## SnGeS3 (Pnma)
rev-vdW-DF2 results
magnetization M: 0.00 μB per atom

## A15 Nb3Si (Pm-3n), (221) surface
DFT-r2SCAN results
surface energy: 2.18 J/m²

## BiNbO5 (P31)
r2SCAN+rVV10 results
volume: 14.9 Å³ per atom

## Mg2SiO4 (Cmc21), (130) surface
DFT-r2SCAN results
surface energy: 0.88 J/m²

## CuGa2Si2 (P-4m2)
DFT-r2SCAN results
volume: 18.2 Å³ per atom

## Ti2Ni3Bi3 (P3m1)
r2SCAN+rVV10 results
remark: the magnetic order is undecided
magnetization M: 0.03 μB per atom

## Zr5Ga2Sb2(100) slab (Cmce)
DFT-r2SCAN results
work function Φ: 4.50 eV

## LaMnF6 (P4_2/m)
r2SCAN+U results
magnetization M: 0.00 μB per atom